Computed values

| Formula | Space group | Case | expt. | Functional | Result |
|---|---|---|---|---|---|
| InScTe$_{3}$ | Cmc2$_{1}$ | - | - | r²SCAN+rVV10 | net moment 0.00 μB per atom |
| Nb$_{7}$O$_{32}$Si$_{8}$Ta | I$\bar{4}$2m | - | - | r2SCAN | energy of formation -2.81 eV per atom |
| BiNbO4 | I41/a | - | BiNbO4 (phase not stated): band gap 2.6 eV | G0W0 from r²SCAN | theoretical band gap by G0W0 4.27 eV |
| (100) B$_{6}$Y surface | Pm$\bar{3}$m | - | - | r2SCAN | surface energy 2.11 J/m² |
| alpha-quartz GeO$_{2}$ | - | - | density 4.228 g/cm³ (α-quartz type, 298 K), cohesive energy 4.9094 eV per atom (hexagonal, 0 K) | r2SCAN | density 4.26 g/cm³; energy above competing phases 58 meV/atom; cohesive energy 4.95 eV/atom |
| inverse spinel Fe$_{2}$NiO$_{4}$ | Imma | - | Fe2NiO4 (inverse spinel, Fd-3m): ordered moment 4.86 μB (for Fe, tetrahedral A site, neutron diffraction); Fe2NiO4 (spinel, Fd-3m): saturation magnetisation 0.336 T | r²SCANh | largest atomic moment 3.94 μB; magnetisation 0.33 T; lead of parallel spins over the best other order -225 meV per magnetic atom |
| FeSb3O7 | P21 | (100) surface | - | r²SCAN+rVV10 | semilocal ionisation energy 5.52 eV; semilocal electron affinity 4.21 eV |
| AgAuCl$_{4}$ | C2/c | - | - | r2SCAN | electronic permittivity 4.56 |
| silver copper zirconium telluride AgCuZrTe3 | C2/m, #12 | - | - | r²SCAN+rVV10 | density 6.70 g/cm³; energy above competing phases -7 meV/atom; cohesive energy 4.03 eV/atom |
| (01$\bar{1}$8) Hf$_{5}$Sn$_{2}$ surface | R$\bar{3}$m | - | - | r2SCAN | work function 3.72 eV |
| Mg5VO6 | C2/m | - | - | r²SCAN+U | density 3.93 g/cm³; energy above competing phases 10 meV/atom |
| (112) AsNiTa surface | Pnma | - | - | the study of adsorption in HSE06+D4 (starting from r²SCAN's structures) | adsorption energy of H by HSE06+D4 -1.184 eV |